First-principles data

rSCAN run on ZrTi2N3 in P-3m1, neutral H interstitial (H_i), 24-atom cell, from the pure elements (remark: doubtful: it includes the strain energy of another functional's geometry) finished: formation energy = 1.74 eV
DFT-PBEsol run on ZrWC in P3m1 finished: bulk modulus = 231 GPa
PBE+SOC run on Sb4SeTe5, neutral Se antisite on the Sb site (Se_Sb) (next to 1 Se and 5 Te) in a sheet, 20-atom cell, from the pure elements (remark: doubtful: it includes the strain energy of another functional's geometry) finished: formation energy = 0.90 eV
hybrid DFT (HSE06) run on calcite-type GaBO3 in R-3c, neutral B monovacancy (V_B), 40-atom cell finished: calculated widest gap near the Fermi level = 2.916 eV, calculated gap between filled and empty levels = 0.859 eV, net spin moment of the cell = 3 μB, largest spin moment on one atom = 0.841 μB